We ran LDA on Y-substituted Al0.83Sc0.17N in the zinc blende structure, with an Y cation site fraction of 12.5% (cell and ions relaxed to zero stress, single Al34Sc8Y6N48 SQS cell) (remark: not checked against measurements) and found that its relative energy (wurtzite phase = 0) is 100.1 meV per formula unit. When gold at an interstitial site (Au_i) in beta-Si3N4 (charge 0, spin 1/2, about C3h symmetry, nucleus: N with 3 Si at 1.75 to 1.77 Å, 2.54 Å from the atom with the most spin, mean of 3 alike) is calculated with r²SCAN on HSE06 geometries, the quadrupolar coupling constant C_Q for nitrogen-14 is -1.79 MHz and the local spin population from Voronoi analysis is 0.087 electrons.